r²SCAN+U run on Co2CrO5 [C2/c] finished: bulk modulus K = 213 GPa
r²SCAN+U run on triclinic Cr5O2(PO4)2 [P-1] finished: bulk modulus K = 68 GPa
r2SCAN meta-GGA run on Y2NiIr3Ga4 [P-4m2] finished: bulk modulus K = 148 GPa
r2SCAN meta-GGA run on tetragonal Mo2FePt [P4/mmm] finished: bulk modulus K = 240 GPa
r²SCAN+rVV10 run on monoclinic EuBr3·6H2O [P2/c] finished: bulk modulus K = 22 GPa
r²SCAN+rVV10 run on monoclinic NH4Li(H2PO4)2 [P21/c] finished: bulk modulus K = 36 GPa
r2SCAN meta-GGA run on orthorhombic ScZrAl2 [Pmmm] finished: bulk modulus K = 93 GPa
r2SCAN meta-GGA run on monoclinic Sc4Pt2Zn5 [P2/m] finished: bulk modulus K = 84 GPa